First-principles data

Compound; System; Method; Remark; out-of-plane IR intensity per cell [km/mol]
α-cristobalite SiO2(101) surface with 4.9 single silanol groups per nm²; band of the antisymmetric Hf-Cl stretch of Cl bonded to Hf (one mode per cell) at the reacting site before the step O-HfCl3* + NH3 → O-HfCl2(NH2)* + HCl (earlier: HfCl4 binds at O-H and loses Cl as HCl), cell covering 1.6 square nanometres; rev-vdW-DF2; "not checked against measurements; less sure, as it couples to atoms that were held"; 3.1